First-principles data

tetragonal MnAl [No. 123], Au_Al center, 1/16 substitution | PBEsol+DMFT | maximum dynamically screened moment of a d shell in the paramagnetic state 2.460 Bohr magnetons | largest instantaneous d-electron local moment 2.890 Bohr magnetons
monoclinic ordered Sn₀.₃₇₅Ge₀.₃₇₅Si₀.₂₅ [No. 6], Sb_Sn center (next to 3 Ge and 1 Sn), 1/12 substitution | DFT-r2SCAN | a 7.329 Å | lattice parameter b 4.226 Å | c 7.299 Å | average nearest-neighbor distance at the 4-coordinate dopant site 2.731 Å | atomic volume change ΔΩ/Ω_0 0.760 %
Nb6WPt [I4/mmm], (100) surface, 6.9 Å film | DFT-HSE06 | mean density of states in a window of roughly ±0.2 eV centred on E_F 0.887 states/eV per atom
(010)-oriented orthorhombic Ir₆Zn₅Ge surface [No. 65], 12.7 Å thick film | DFT-PBEsol | mean density of states in a window of roughly ±0.2 eV centred on E_F 0.644 states/eV per atom
(110)-oriented tetragonal WIr₂In surface [No. 123], 16.1 Å thick film | DFT (LDA) (remark: doubtful: it includes the strain energy of another functional's geometry) | surface energy per unit area 2.75 J/m2
tetragonal SiSe₂ [No. 115], freestanding sheet, layer count 2 | HSE06+D3 | calculated minimum direct band gap 2.305 eV | hole effective mass (harmonic mean over directions) 0.502 m0
Sc12ZrIn3 [P4/mmm] | DFT-r2SCAN | mean density of states in a window of roughly ±0.4 eV centred on E_F 1.327 states/eV per atom
(001)-oriented tetragonal Ca₄LaSe₅ surface [No. 139], 14.8 Å thick film | HISS | vacuum work function 2.35 eV
(010)-oriented orthorhombic Hf₃Ti₂In surface [No. 65], 13.2 Å thick film | DFT-r2SCAN | calculated electronic band gap 0.00 eV
trigonal Au₄Ga₃Sn₃ [No. 156] | DFT-r2SCAN (remark: doubtful) | mean density of states in a window of roughly ±0.4 eV centred on E_F 0.338 states/eV per atom
(100)-oriented tetragonal AgHg₂AlSe₄ surface [No. 121], 9.0 Å thick film | DFT-r2SCAN | conduction band minimum below the vacuum level 4.62 eV
Y5NiPb3 [P63/mcm] | HSE12s | mean density of states in a window of roughly ±0.4 eV centred on E_F 0.540 states/eV per atom